Simulation summary

At the r2SCAN+SOC level, a Te(Se) center in tetragonal ordered ScSe0.8S0.2 (space group #87) (site fraction 1/12) shows an average DOS within approximately ±0.4 eV of the Fermi level of 0.493 states/eV per atom. At the r2SCAN+SOC level, Au2CuSn4 (space group C2/m) shows an average DOS within approximately ±0.4 eV of the Fermi level of 0.353 states/eV per atom. At the DFT (PBEsol) level, tetragonal Co8Al7W (space group #139) (closely spaced dopants) shows an average DOS within approximately ±0.4 eV of the Fermi level of 0.585 states/eV per atom, a spin polarization near the Fermi level of 27.34 %, a net magnetic moment of the simulation cell (spin only) of 6.521 μB, a maximum site-projected spin moment of 0.535 μB and a pair binding energy (negative = bound) of -0.151 eV. At the DFT (PBEsol) level, a B(C) center (next to 3 Ta and 3 V) in rhombohedral TaNbVC2 (space group #160) (site fraction 1/14) shows an average DOS within approximately ±0.4 eV of the Fermi level of 0.415 states/eV per atom.